| Compound | Case | Functional | Remark | Result |
|---|---|---|---|---|
| an uncharged 180° domain wall in an NbOI2-type monolayer of NbOCl2 | started between two pairs of chains, two walls per 2 cells | r2SCAN+rVV10 | not checked against measurements; the wall may be at a saddle, and functionals differ widely | domain wall energy (negative if stripe domains are favored) 0.08 meV/Å; peak polar displacement between the walls normalised to that of the uniformly polarised layer 1 |
| an uncharged 180° domain wall in a CuInP2S6-type monolayer of CuInP2S6 | at -2% biaxial strain, started between two rows of mobile ions, two walls per 4 cells | LDA | not checked against measurements; the wall may be at a saddle, and functionals differ widely | domain wall energy (negative if stripe domains are favored) -6.09 meV/Å; wall width (from the steepest gradient between rows) 5.1 Å; peak polar displacement between the walls normalised to that of the uniformly polarised layer 1 |
| uncharged 180° domain wall in an SnS-type monolayer of SnSe | started on a row with an upper metal, two walls per 6 cells | r2SCAN+rVV10 | not checked against measurements; the wall may be at a saddle, and functionals differ widely | domain wall energy (negative if stripe domains are favored) 44.90 meV/Å; peak polar displacement between the walls normalised to that of the uniformly polarised layer 0.84 |
| an uncharged 180° domain wall in an NbOI2-type monolayer of NbOI2 | at +4% strain along the metal-oxygen chain axis with the other axis held, started within a pair of chains, two walls per 2 cells | PBEsol | not checked against measurements; the wall may be at a saddle, and functionals differ widely | domain wall energy (negative if stripe domains are favored) 1.78 meV/Å; peak polar displacement between the walls normalised to that of the uniformly polarised layer 0.99 |
| uncharged 180° domain wall in an SnS-type monolayer of SnS | started between two rows, two walls per 10 cells | r2SCAN+rVV10 | not checked against measurements; the wall may be at a saddle, and functionals differ widely | domain wall energy (negative if stripe domains are favored) 57.92 meV/Å; wall width (from the steepest gradient between rows) 3.9 Å; peak polar displacement between the walls normalised to that of the uniformly polarised layer 1 |